ZnZr₃O (space group Cmcm) by r²SCAN -> shear modulus 82 GPa, Young's modulus 206 GPa